Computed values

[optB88-vdW//rev-vdW-DF2] elementary step C2H2* → 2CH* on the Ru(10-11) surface (remark: the same calculation in rev-vdW-DF2 missed its lab check): intrinsic activation energy of the surface step, from the adsorbed reactant = 0.42 eV, transition-state energy relative to the gas-phase reactant = -2.75 eV